HSE run on Ca₃Pt₇Zn₂ (No. 12), neutral Zn vacancy, 36-site supercell finished: N(E) within ~0.4 eV of EF = 0.394 states/eV per atom
PET-OMat-S (machine-learned potential) run on Al₅Ti (No. 65), neutral H interstitial, supercell size: 36 atoms, chemical potential limit: Al-rich finished: defect formation energy = 0.55 eV
PET-OMat-S (machine-learned potential) run on BiCaMg (No. 139), (100)-oriented surface, 9.0 Å slab finished: specific surface energy = 0.62 J m-2
vdW-DF run on Al₂Ba₂Zn (No. 71), (010)-oriented surface, 10.3 Å slab (remark: doubtful: it includes the strain energy of another functional's geometry) finished: specific surface energy = 0.85 J m-2
r2SCAN+rVV10 run on CuRh₃Y₂ (No. 166), neutral Y vacancy, 24-site supercell (remark: doubtful: the average over energy may be far from the value at the Fermi level itself, and can even change the other way) finished: N(E) within ~0.4 eV of EF = 0.713 states/eV per atom
HSE run on RbSnCl2I (P-1), (110) surface, 18.4 Å film finished: electron affinity χ = 3.08 eV
HSE run on Al₃Ir₂RhZr₃ (No. 189) finished: N(E) within ~0.2 eV of EF = 0.450 states/eV per atom
mBEEF run on aluminate sodalite Al₆Cd₄O₁₂Te, Pb-on-Al substitution, substituted fraction x = 1/12 (remark: doubtful: it includes the strain energy of another functional's geometry) finished: substitution energy E_sub = 7.57 eV
r²SCAN run on CaPb₄SeTe₄ (No. 87) finished: hole effective mass (harmonic mean over directions) = 0.209 mₑ, energy of mixing ΔE_mix (reference states: CaPb₄Te₅ and CaPb₄Se₅, both in space group I4/m) = 10.80 meV per atom
HSE run on Al₅AsN₄ (No. 8), O-on-N substitution (site 1 of 2), substituted fraction x = 1/12 finished: N(E) within ~0.4 eV of EF = 0.047 states/eV per atom
r2SCAN+rVV10 run on CrRu₅V₆ (No. 71) finished: N(E) within ~0.4 eV of EF = 1.091 states/eV per atom
HSE run on GeO₇Sc₂Si (No. 74) finished: calculated bandgap energy = 5.40 eV
GGA-PBEsol run on SnGe11Si4 (P1), neutral Si vacancy (site 2 of 4), 32-atom cell, from the pure elements finished: defect formation energy = 2.51 eV
LDA run on MgO₆Ta₂ (No. 136), Sc-on-Ta substitution, substituted fraction x = 1/8 (remark: doubtful: it includes the strain energy of another functional's geometry) finished: substitution energy E_sub = 3.68 eV
r²SCAN run on In₂Mg₅Sn₂ (No. 12) finished: mean atomic volume = 24.1 A^3/atom
GGA-PBEsol run on Ag₈Sc (No. 139) finished: N(E) within ~0.2 eV of EF = 0.445 states/eV per atom
GGA-PBEsol run on Co₃IrZr₂ (No. 166), Cu-on-Ir substitution, substituted fraction x = 1/4 (remark: doubtful: it relaxed to a cell whose proportions differ from the given one's by over 8%) finished: N(E) within ~0.4 eV of EF = 1.185 states/eV per atom, near-EF spin polarization = -3.44 %, total magnetic moment per cell = 1.067 Bohr magnetons, largest local spin magnetic moment μ_spin = 0.122 Bohr magnetons
HSE run on IrB3 (P-6m2), (11-20) surface, 7.3 Å film finished: N(E) within ~0.2 eV of EF = 0.245 states/eV per atom
SOGGA run on Mg2HgZn2Se5 (I-4m2) finished: average electron effective mass = 0.10 mₑ
HSE12 run on CdHg₂S₄Zn (No. 5) finished: calculated bandgap energy = 1.77 eV
HSE run on Ge₆SSe₃Te₂ (No. 156) finished: calculated maximum bandgap in the neighbourhood of the Fermi energy = 0.700 eV, calculated HOMO-LUMO gap = 0.700 eV
LDA run on stannite Cu2HgGeS4 (I-42m), As substituting for Hg, 1 in 4 finished: calculated HOMO-LUMO gap = 0.000 eV
HSE06+D3(BJ) run on Mo₂S₈TaW (No. 6), neutral S vacancy (site 5 of 8), 24-site supercell finished: N(E) within ~0.4 eV of EF = 0.195 states/eV per atom
vdW-DF3-opt2 run on In2PSb (P3m1) finished: calculated HOMO-LUMO gap = 0.000 eV
PET-MAD-S 1.6 (machine-learned potential) run on Nb₃Ru₁₂Ta (No. 229) finished: mean atomic volume = 14.5 A^3/atom
r²SCAN run on HgS₄SeZn₄ (No. 160), Ga-on-Hg substitution, substituted fraction x = 1/4 (remark: doubtful: the moment doesn't fit the electron count, so bands are partly filled on this k-mesh) finished: total magnetic moment per cell = 0.778 Bohr magnetons, largest local spin magnetic moment μ_spin = 0.159 Bohr magnetons
SG4 run on Ir₃Pt (No. 123), (110)-oriented surface, 9.6 Å slab (remark: doubtful: it includes the strain energy of another functional's geometry) finished: specific surface energy = 3.12 J m-2
GGA-PBEsol run on KZnP (P63/mmc), (11-20) surface, 8.1 Å film finished: ionization potential = 3.85 eV
HSE run on Sr2NbN3 (C2/c), (001) surface, 12.5 Å film finished: calculated minimum direct band gap = 2.794 eV
BEEF-vdW run on In3AlO6 (P-6m2), neutral O vacancy (next to 3 Al), 30-atom cell, from the pure elements (remark: doubtful: it includes the strain energy of another functional's geometry) finished: defect formation energy = 5.68 eV
r2SCAN+rVV10 run on Ba₃O₉SrTa₂ (No. 164), Y-on-Ta substitution, substituted fraction x = 1/4 finished: total magnetic moment per cell = 2 Bohr magnetons, largest local spin magnetic moment μ_spin = 0.638 Bohr magnetons
HSE run on BaInO₆Te (No. 149), (11-20)-oriented surface, 8.2 Å slab finished: N(E) within ~0.2 eV of EF = 0.471 states/eV per atom